- LaMg₂Sn₂Zn₂ in R3̄m, rhombohedral, (112̄0) facet, 9.4 Å film: r2SCAN+SOC work function φ 3.88 eV
- ZrAgSi2 in P4/nmm: DFT (r2SCAN) atomic volume 17.0 Å^3/atom
- Hf2TaZr3GaBi2 in Amm2: SCAN D(E) averaged from about 0.4 eV below to about 0.4 eV above E_F 0.595 states/eV per atom
- Au₈Ga₂Mg in P1̄, triclinic, neutral Ga-on-Au antisite (Ga_Au) (site 4 of 4), 33-atom cell, from the pure elements: hybrid DFT (HSE06) (remark: doubtful: it includes the strain energy of another functional's geometry) formation enthalpy 0.26 eV
- BaNi₄O₈ in R3̄m, rhombohedral: DFT (PBEsol) D(E) averaged from about 0.4 eV below to about 0.4 eV above E_F 0.660 states/eV per atom, spin polarisation in the vicinity of the Fermi level 54.27 %, maximum local spin moment 0.719 μB
- ordered WS₁.₅Te₀.₅ in Cm, monoclinic, 2D form, 1 layer: r2SCAN+D3(BJ)-ATM+SOC (remark: doubtful) ionization energy 5.79 eV
- Cu₂PdTi₂ in P4/nmm, tetragonal, (110) facet, 9.0 Å film: DFT (PBEsol) work function φ 4.52 eV
- Pd₃Ti₅ in P4/mmm, tetragonal: hybrid DFT (HSE06) (remark: doubtful: it includes the strain energy of another functional's geometry) formation energy from the elements -0.52 eV/atom
- MnSnF6 in P-1: DD-RSH-CAM calculated widest gap in the density of states around E_F 8.540 eV, calculated energy separation between the highest filled and lowest empty states 8.540 eV, maximum local spin moment 4.573 μB
- AgCuHPS₄ in P1, triclinic: DFT (PBEsol) bulk modulus K 38 GPa
- AlAs₃In₅P₂Sb in Pm, monoclinic: DFT (r2SCAN) VRH shear modulus G 31.51 GPa, polycrystalline Young's modulus (Hill) 80.56 GPa, enthalpy of mixing ΔH_mix from the Pmm2 end members In₆P₂As₃Sb and Al₆P₂As₃Sb 7.390 meV per atom, ν (Hill average) 0.278, Vickers hardness (empirical model) 4.757 GPa, polycrystalline P-wave velocity 4.492 km s⁻¹
- Zr5Ru in C2/m, Hf substituting for Zr (13-fold site), 1 in 30: DFT (r2SCAN) unit cell dimension a 11.00 angstrom, lattice constant b 3.317 angstrom, unit-cell parameter c 7.393 angstrom, average of the 13 shortest interatomic distances from the doping site 3.184 angstrom, volume change per atom -0.125 %